Formula & Space group & Case & Method & Remark & Result \\
\hline
triclinic MoVCrO$_7$ & No. 2 & point defect $\mathrm{Sn_{Cr}}$, 1 out of 4 & r2SCAN & - & total spin magnetic moment of the cell 10 μB; maximum atom-resolved spin moment 2.513 μB \\
Na5PuO6 & C2/m & neutral O vacancy (site 1 of 2), 36-atom cell & PBEsol & - & total spin magnetic moment of the cell 5 μB \\
monoclinic BaH$_4$O$_2$I$_2$ & No. 15 & point defect $\mathrm{Te_{I}}$, 1 out of 8 & PBEsol & - & total spin magnetic moment of the cell 1 μB; maximum atom-resolved spin moment 0.346 μB \\
rock-salt MgSe & Fm-3m & Re substituting for Mg, 1 in 16 & mBJ & - & total spin magnetic moment of the cell 1 μB; maximum atom-resolved spin moment 0.913 μB \\
monoclinic Sc$_2$Mg$_3$SiO$_8$ & No. 8 & point defect $\mathrm{Cu_{Mg}}$ (site 1 of 3), 1 out of 6 & r2SCAN & - & total spin magnetic moment of the cell 1 μB; maximum atom-resolved spin moment 0.684 μB \\
monoclinic zirconium trisulfide & No. 11 & point defect $\mathrm{Ca_{Zr}}$, 1 out of 8 & TASK & - & total spin magnetic moment of the cell 2 μB; maximum atom-resolved spin moment 0.222 μB \\
tetragonal ordered Sr$_{0.5}$Ca$_{0.5}$O & No. 123 & point defect $\mathrm{N_{O}}$ (next to 2 Ca and 4 Sr), 1 out of 16 & LMBJ & - & total spin magnetic moment of the cell 1 μB; maximum atom-resolved spin moment 0.684 μB \\
trigonal BaKSb & No. 157 & point defect $\mathrm{V_{K}}^{0}$, cell size N$_{atoms}$ = 27 & LDA & doubtful: the moment doesn't fit the electron count, so bands are partly filled on this k-mesh & total spin magnetic moment of the cell 0.686 μB; maximum atom-resolved spin moment 0.068 μB \\
hexagonal strontium oxychloride & No. 186 & point defect $\mathrm{K_{Sr}}$ (10-fold site), 1 out of 16 & r2SCAN+rVV10 & - & total spin magnetic moment of the cell 1 μB; maximum atom-resolved spin moment 0.854 μB \\
antifluorite magnesium germanide & No. 225 & point defect $\mathrm{Co_{Mg}}$, 1 out of 32 & N12 & doubtful: the moment doesn't fit the electron count, so bands are partly filled on this k-mesh & total spin magnetic moment of the cell 1.889 μB; maximum atom-resolved spin moment 1.657 μB \\
monoclinic GaIn$_4$ScN$_6$ & No. 8 & point defect $\mathrm{V_{In}}^{0}$ (site 1 of 4), cell size N$_{atoms}$ = 36 & LDA & - & total spin magnetic moment of the cell 3 μB; maximum atom-resolved spin moment 0.818 μB \\
2H-CuAlO2 & P63/mmc & Sb substituting for Cu, 1 in 8 & TASK & doubtful: the moment doesn't fit the electron count, so bands are partly filled on this k-mesh & total spin magnetic moment of the cell 0.875 μB; maximum atom-resolved spin moment 0.158 μB \\